DFT results

Zr8N7 in No. 12, neutral N_i center, 30-site supercell, μ_Zr at the Zr-rich limit
functional: OFR2
remark: doubtful: it includes the strain energy of another functional's geometry
formation enthalpy: 0.65 eV

WMo2VSe8 in Pmm2, neutral W-on-Se antisite (next to 2 Mo and 1 V), 24-atom cell, from the pure elements
functional: rVV10
formation enthalpy: 3.86 eV

ordered BaMg0.5Zn1.5Al2 in No. 115, neutral Zn_Al center (site 1 of 3), supercell size: 30 atoms, reference: pure elements
functional: DFT-PBEsol
formation enthalpy: 0.29 eV

AlSeAt in No. 12, neutral Al_Se center, supercell size: 36 atoms, reference: pure elements
functional: DFT (LDA)
remark: doubtful: it includes the strain energy of another functional's geometry
formation enthalpy: 3.99 eV

Ti3CrPt12 in No. 123, neutral V_Ti center (site 1 of 2), supercell size: 32 atoms, reference: pure elements
functional: r²SCAN+rVV10
formation enthalpy: 4.00 eV

Y2TaPt9 in P4/mmm, neutral Ta-on-Pt antisite (site 4 of 4), 24-atom cell, from the pure elements
functional: DFT-HSE06
remark: doubtful: it includes the strain energy of another functional's geometry
formation enthalpy: 1.66 eV

Ba3SSe2 in P-3m1, neutral Se vacancy, 24-atom cell, from the pure elements
functional: SevenNet-l3i5 (machine-learned potential)
formation enthalpy: 3.02 eV

LaN2 in No. 139, neutral La_i center, 24-site supercell, μ_La at the La-rich limit
functional: DFT-HSE06
remark: doubtful: it includes the strain energy of another functional's geometry
formation enthalpy: 4.44 eV

Pb5ZnS5Te in No. 1, neutral V_S center (site 1 of 5), supercell size: 24 atoms, reference: pure elements
functional: r²SCAN+rVV10
formation enthalpy: 2.43 eV

Ge11Si5 in P3m1, neutral Ge vacancy (site 7 of 11), 48-atom cell, Si-rich
functional: PET-OMat-S (machine-learned potential)
formation enthalpy: 2.26 eV

HfSnS4 in No. 164, neutral V_Hf center, supercell size: 36 atoms, reference: pure elements
functional: rev-vdW-DF2
formation enthalpy: 7.30 eV

Ti4CuSi4 in No. 12, neutral V_Ti center (7-fold site), supercell size: 27 atoms, reference: pure elements
functional: DFT-PBEsol
formation enthalpy: 3.67 eV